Computed values

crystal; symmetry; theory; remark; result
Ruddlesden-Popper Ba2O4Zr; -; G0W0 with the Bethe-Salpeter equation (from r²SCAN); -; "energy of the lowest-lying direct excitonic state at the G₀W₀+BSE level 4.91 eV; calculated excitonic binding energy entering the optical bandgap 0.46 eV"
ordered MoSe0.5S1.5; No. 11; G0W0 with the Wannier-Mott model (from r²SCAN); with the binding by the Wannier-Mott model; energy of the lowest-lying direct excitonic state at the G₀W₀+BSE level 1.75 eV
AgRhS2; No. 11; G0W0 with the Wannier-Mott model (from r²SCAN); with the binding by the Wannier-Mott model; energy of the lowest-lying direct excitonic state at the G₀W₀+BSE level 1.56 eV
hafnon (HfO4Si); -; G0W0 with the Bethe-Salpeter equation (from r²SCAN); -; "energy of the lowest-lying direct excitonic state at the G₀W₀+BSE level 7.40 eV; calculated excitonic binding energy entering the optical bandgap 1.20 eV"
tetragonal InLiO2; -; G0W0 with the Bethe-Salpeter equation (from r²SCAN); -; "energy of the lowest-lying direct excitonic state at the G₀W₀+BSE level 4.32 eV; calculated excitonic binding energy entering the optical bandgap 0.25 eV"
Ca2Ge3O8; No. 12; G0W0 with the Bethe-Salpeter equation (from r²SCAN); -; "energy of the lowest-lying direct excitonic state at the G₀W₀+BSE level 5.76 eV; calculated excitonic binding energy entering the optical bandgap 0.47 eV"
Ba2CI2N2; No. 12; G0W0 with the Bethe-Salpeter equation (from r²SCAN); -; "energy of the lowest-lying direct excitonic state at the G₀W₀+BSE level 4.77 eV; calculated excitonic binding energy entering the optical bandgap 1.10 eV"
ordered W0.25Mo0.75Se2; No. 187; G0W0 with the Wannier-Mott model (from r²SCAN); with the binding by the Wannier-Mott model; energy of the lowest-lying direct excitonic state at the G₀W₀+BSE level 1.68 eV